Computed values

Q: What does r2SCAN, against HSE06's band edges give for Al on Zr's site in ZrW2O8 (space group P213)?
A: The energy separation between the deepest defect level and the nearest band edge is 1.55 eV and the Al acceptor ionization energy is 1.55 eV.

Task: estimate the r²SCAN result for Ta2AlC MAX phase (space group P63/mmc) (remark: +1.05 eV on another face).
Answer: r²SCAN adsorption energy difference ΔE_H − ΔE_OH 0.75 eV

Q: What does RPBE give for the (010) face of Pd$_{3}$B (space group No. 62) (remark: on (010), next to B and Pd)?
A: The ΔE‡(O$_{2}$* dissociation, RPBE) is 0.03 eV and the final-state energy E$_{FS}$ for O$_{2}$ dissociation (adjacent fragments, RPBE) is -2.68 eV.

Task: estimate the r²SCAN result for Mg17GaAl11 (space group Cm).
Answer: density 2.27 g/cm^3, energy above the lowest-energy combination of other phases 5 meV/atom, cohesive energy 2.49 eV atom⁻¹ and total DOS at the Fermi energy 0.32 per eV per atom

Task: estimate the r²SCAN result for La$_{2}$Th$_{2}$Ir$_{6}$O$_{19}$ (space group No. 5).
Answer: density 10.15 g/cm^3, energy above the lowest-energy combination of other phases 99 meV/atom, cohesive energy 6.02 eV atom⁻¹ and total DOS at the Fermi energy 0.28 per eV per atom

Task: estimate the HSE06 result for Rb$_{6}$SeI$_{4}$ (space group No. 167).
Answer: calculated minimum vertical gap between the valence and conduction bands 2.53 eV

Task: estimate the r²SCAN result for NbPt (space group No. 51).
Answer: density 14.68 g/cm^3, energy above the lowest-energy combination of other phases 18 meV/atom, cohesive energy 6.75 eV atom⁻¹ and total DOS at the Fermi energy 0.54 per eV per atom

Task: estimate the r2SCAN+rVV10 result for alpha-Mg.
Answer: enthalpy of formation 0.0 eV atom⁻¹

Q: What does r²SCAN give for Pd$_{4}$Ag$_{4}$Au (space group No. 139)?
A: The enthalpy of formation is -0.1 eV atom⁻¹.

Task: estimate the r2SCAN+rVV10 result for scheelite-type KTcO$_{4}$.
Answer: enthalpy of formation -1.9 eV atom⁻¹
In experiments on it, the formation enthalpy is -1035.1 kJ/mol (298 K).

Q: What does r²SCAN give for AcPtI (space group No. 164)?
A: The V/N is 36 Å^3/atom.

Q: What does r2SCAN+rVV10 give for ZrMo2O8 (space group C2/c)?
A: The density is 4.82 g/cm^3, the energy above the lowest-energy combination of other phases is -6 meV/atom and the cohesive energy is 6.27 eV atom⁻¹.
Experiment gives it a density of 4.771 g/cm³ (monoclinic, powder, X-ray density, X-ray diffraction).

Q: What does r²SCAN give for the (102) surface of Zr2Zn (space group I4/mmm)?
A: The E$_{surf}$ is 1.8 J/m².

Task: estimate the r2SCAN+U result for a neutral manganese vacancy defect in ZnMnSi$_{2}$O$_{6}$ (space group No. 14).
Answer: total magnetic moment change ΔM upon vacancy formation 3 Bohr magnetons

Task: estimate the r2SCAN+rVV10 result for La$_{3}$TlO (space group No. 221).
Answer: density 8.19 g/cm^3, energy above the lowest-energy combination of other phases -60 meV/atom, cohesive energy 5.15 eV atom⁻¹ and total DOS at the Fermi energy 0.57 per eV per atom

Task: estimate the r²SCAN result for AgTi$_{2}$(PO$_{4}$)$_{3}$ (space group No. 167).
Answer: V/N 13 Å^3/atom

Task: estimate the r²SCAN result for the (111) face of Gd$_{3}$Y$_{13}$O$_{24}$ (space group No. 1).
Answer: E$_{surf}$ 1.1 J/m²

Q: What does r²SCAN give for Ca$_{4}$OsN$_{4}$ (space group No. 2)?
A: The calculated VBM–CBM gap is 0.0 eV.

Q: What does G0W0@r2SCAN give for scheelite HfGeO$_{4}$?
A: The calculated minimum direct gap minus fundamental gap from G0W0, excluding exciton binding is 0.11 eV.

Q: What does the study of a defect (r2SCAN, against HSE06's band edges) give for interstitial cobalt in Al$_{5}$C$_{3}$N (space group No. 194)?
A: The ΔE$_{f}$ of the defect at midgap under optimal growth conditions for its formation is 3.16 eV and the interstitial formation energy at mid-gap (elemental reference) is 2.47 eV.

Task: estimate the r²SCAN result for the (010) face of HfMoAl (space group No. 74).
Answer: E$_{surf}$ 2.4 J/m²

Task: estimate the r²SCAN result for LuBi$_{3}$O$_{6}$ (space group No. 148).
Answer: magnetic moment per atom 0.0 μB per atom

Q: What does HSE06 give for Pb3(PO4)2 (space group C2/c)?
A: The magnetic moment per atom is 0.0 μB per atom.

Q: What does r²SCAN give for NiGa$_{8}$Sn$_{7}$F$_{40}$ (space group No. 1)?
A: The calculated VBM–CBM gap is 2.4 eV.